Computed values

gaseous NiCl2(NCMe)⁻, doublet, in loosely held pieces, anion of: (acetonitrile)dichloronickel by ωB97X-D3(BJ) → shortest Ni-Cl distance 2.154 Å, Ni-N distance 5.863 Å